Simulation summary

* zircon-type hafnium silicate, gold interstitial: r2SCAN (remark: this charge state isn't settled) net atomic charge of Au from Bader analysis, defect charge state -3 -1.41 e, net atomic charge of Au from Bader analysis, defect charge state -4 -1.57 e, net atomic charge of Au from Bader analysis, defect charge state -5 -1.67 e